DFT results

formula  space group  system  theory  remark  result
monoclinic HfO2  -  N_O defect, charge +4, at a 3-fold site of O, C1 symmetry, local vibrational mode: the 2nd highest of 2, an asymmetric O-N-O stretch  HSE06 at r2SCAN's lattice  its lab check passed, but had no case like this  vibrational frequency in the harmonic approximation 1034 cm^-1
HCl-modified β-Ga2O3(010) (4.4 HCl nm⁻² adsorbed, hydroxylated starting surface with terminal/bridging OH = 5.8/5.8 nm⁻²)  -  1.37 nm^2 surface supercell  r2SCAN+rVV10  -  mean Bader charge before modification of surface O bonded to 1 H of the added atoms -1.26 e; ⟨q_Bader⟩ after modification, surface O coordinated by 1 added H -1.26 e
W adatom (single) on W(110), top layer W_3In in composition  -  -  r2SCAN+rVV10  the added element's arrangement is assumed  shortest interatomic distance to W at the top of the lowest hopping barrier 2.30 Å; elevation above the unadsorbed surface's outermost atom at the activated state of the easiest hop 1.47 Å; Bader charge at the saddle point of the lowest-barrier hop -0.02 e; absolute value of the Hirshfeld-projected spin moment on the adatom, easiest-hop TS 2.28 μB
Ni2Si  Pnma  interstitial Ni  PBEsol + transition-state theory with r2SCAN vibrations  the same calculation in r2SCAN missed its lab check on diffusion in compounds  lg D of the migrating defect in the [010] direction (b axis), D in cm² s⁻¹, 300 °C -5.4
wurtzite Al0.67Sc0.33N with 2.08% La on the cation sublattice  -  zero pressure, single Al31Sc16LaN48 SQS realization, uniform (no nucleation or domain walls) switching through the layered hexagonal structure  LDA  the same calculation in r2SCAN+rVV10 missed its lab check; real films switch at far lower fields  Ec,int from the path's maximum slope, forward direction 10.3 MV/cm; Ec,int from the path's maximum slope, backward direction 10.4 MV/cm
otherwise H-passivated (110) surface of Si  -  cell's unreacted Si-H bonds (7, held in place) around the step SiHCl3(g) → SiCl3* + H* (at two bonded surface atoms (bare Si and bare Si)), supercell cross-section 1.3 nm²  PBEsol Born charges  not checked against measurements; the product may have lower forms; rough, from few k-points  total IR intensity of their stretching modes after the reaction step (electric field normal to the surface) 33 km/mol
amorphous Si3N4 with 4.3×10¹⁴ cm⁻² NH2 and 4.3×10¹⁴ cm⁻² NH  -  reaction C5H9O2* + H* → tBuCOOH at a full inhibitor layer of pivalic acid (bound by tBuCOOH + NH2* → C5H9O2* + NH3; 3.4 per nm²), simulation cell cross-section 1.16 nm²  transition-state theory on r2SCAN+rVV10  this method missed its lab check on layers' densities and losses; a higher saddle may lie on the way; its edge-sharing tetrahedra may be unusually reactive; one patch of a glass that a learned potential made; the loss may only thin the layer; the slab has a lower form  common logarithm of the net per-site reaction rate in s⁻¹ at 150 °C, competition from other reactions ignored -26.4; common logarithm of the net per-site reaction rate in s⁻¹ at 250 °C, competition from other reactions ignored -17.7; common logarithm of the net per-site reaction rate in s⁻¹ at 350 °C, competition from other reactions ignored -12.0; common logarithm of the net per-site reaction rate in s⁻¹ at 450 °C, competition from other reactions ignored -8.3
a-Al2O3 (7.2 OH/nm²)  -  P atom (bonded to 3 H, and to Al of the surface) of intact adsorbed PH3, adsorbate coverage of 0.90 per nm²  r2SCAN ΔSCF on r2SCAN+rVV10 geometries  not checked against measurements; one small patch, and a learned potential made the glass; the surface is metastable, as it has a lower form  P 2p3/2 core-level shift with respect to P bound to 3 H atoms in gaseous PH3 0.09 eV; P 2p3/2 initial-state shift vs. P bound to 3 H in PH3(g) 1.26 eV; final-state contribution to the P 2p3/2 core-level shift relative to P bonded to 3 H in gas-phase PH3 -1.17 eV
Si-substituted polar orthorhombic HfO2 (6.25% of cation sites) with plane-by-plane dopant filling of adjacent cation planes normal to the Pca2_1 c axis  -  σ = 0, Hf30Si2O64 simulation cell, monodomain, direction 1 = longest axis, direction 3 = +P defined from the fluorite structure  HSE06  not checked against measurements  elastic stiffness coefficient c44 (Voigt notation) 84 GPa; elastic stiffness coefficient c55 (Voigt notation) 40 GPa; elastic stiffness coefficient c66 (Voigt notation) 101 GPa
*MoO2F2 → *MoO2F + *F on Mo(110) predosed with boron to 23.2 atoms nm⁻²  -  cell cross-section 1.12 nm^2  r2SCAN+rVV10//rev-vdW-DF2  the same calculation in rev-vdW-DF2 missed its lab check on clean surfaces' barriers; it binds differently on the clean surface  transition-state energy relative to that on the clean surface, both referenced to the gas phase 3.88 eV
clean (010) face of orthorhombic NiSi (Pnma, shortest axis b)  -  Mg atom (bonded to 5 C, and to 2 Ni and Si of the surface) of intact adsorbed MgCp2, adsorbate coverage of 0.89 per nm²  RPBE ΔSCF on r2SCAN+rVV10 geometries  not checked against measurements; the thin slab distorts; the surface is metastable, as it has a lower form; partly dissociated, with a bond stretched by over 18%; at best metastable, as a reacted form is lower  core-level Mg 2p3/2 binding-energy shift (relative to Mg bonded to 10 C in gaseous MgCp2, after adding the adsorbate-free surface's work function) -1.55 eV
first intermediate in the aqueous cleavage of the Hf-O bond of Hf(OH)3-OTi(OH)3 (a cluster model of doped or mixed HfO2) by HF with H3O⁺  -  3 further explicit waters, etchant at 1 mol/L, its parts already together, a path on which the metal first binds the new group; at this point: with the bond whole and a new group other than water on the metal  B3LYP-D4/C-PCM  -  Hf–O distance to the leaving group 2.036 Å; new Hf–F bond length 1.986 Å; angle subtended at the central atom by the added group and the leaving group 100 °
isolated neutral Ti–Rb diatomic system  -  collision: head-on, energy: CM frame, electronic state: lowest found  scalar-relativistic CCSD(T)  not checked against measurements  internuclear separation at closest approach for E = 10 eV 1.689 Å; internuclear separation at closest approach for E = 30 eV 1.389 Å; internuclear separation at closest approach for E = 100 eV 1.071 Å; internuclear separation at closest approach for E = 300 eV 0.814 Å; internuclear separation at closest approach for E = 1000 eV 0.560 Å
amorphous In2O3  -  In atom (bonded to 5 O at 2.08 to 2.23 Å) (the lower in coupling of 2 such), non-defective cell, melt-quench realization 4  LAK on r2SCAN geometries  such values missed their lab check, which had only other elements; a learned potential made the glass; the sign means little, as η is near 1  ¹¹⁵In C_Q -93 MHz
D03 Mg3La  -  -  RPBE + Boltzmann transport with electron-phonon scattering  the same calculation in r2SCAN missed its lab check on Hall coefficients for a constant mean free path  low-field ordinary Hall constant at 295 K (positive if hole-like) -4.32 ×10⁻¹⁰ m³/C; lattice-scattering-limited Hall mobility at 295 K 20 cm²/(V s)
t-Hf0.5Zr0.5O2 (001) slab in vacuum (P42/nmc, 3 cation layers)  -  bare slab with cations ordered in alternating Hf and Zr planes, Miller indices for a 3.6 × 3.6 × 5.2 Å cell  HSE06 on r2SCAN+rVV10 geometries  not checked against measurements; the k-mesh can miss a band edge  average bulk-based EA of the two surfaces 2.76 eV